Calculated properties

| Formula | Symmetry | System | Functional | Third-order force as a percentage of the second-order force for classical thermal displacements | Four-phonon share of heat-carrying phonon scattering in per cent | Percentage of κ_lat carried by phonon coherences |
|---|---|---|---|---|---|---|
| half-Heusler HoPdBi | - | at 300 kelvin | r2SCAN | 17 | 8 | 0.00 |
| Ba2CuTeO6 | I4/mmm | at 600 kelvin | r2SCAN | 25 | 24 | 21 |
| SrCaZnSbAs | Cmc21 | at 600 kelvin | r²SCAN+rVV10 | 28 | 11 | 16 |
| actinium bromide (AcBr3) | P63/m | at 300 kelvin | r²SCAN+rVV10 | 19 | 6 | 7 |
| Ba2CrTaO6 | P63/mmc | at 600 K | r²SCAN+U | 19 | 8 | 21 |
| Mn2CrVSe6 | R3 | at 300 kelvin | r2SCAN | 20 | 5 | 3 |
| MnFe3Te4 | Cm | at 300 kelvin | r2SCAN | 23 | 12 | 2 |
| PbO2 | Pnma | at 600 K | r2SCAN | 23 | 10 | 21 |
| Gd3BiO3 | C2/m | at 300 kelvin | r2SCAN | 17 | 8 | 8 |
| Sr4MgSi2N6 | Fddd | at 600 kelvin | r2SCAN | 20 | 17 | 22 |
| AlSiP | P3m1 | at 600 K | r2SCAN | 21 | 15 | 1 |
| cubic barium stannate | - | at 600 kelvin | r2SCAN | 21 | 19 | 10 |
| NiGeF6 | P-31c | at 300 kelvin | r²SCAN+U | 16 | 7 | 5 |
| SrPtTeO6 | P312 | at 600 kelvin | r2SCAN | 19 | 9 | 5 |
| Sr2InRuO6 | P21/c | at 300 kelvin | r2SCAN | 16 | 9 | 13 |
| BaFeRhO6 | P312 | at 600 kelvin | r²SCAN+U | 22 | 12 | 12 |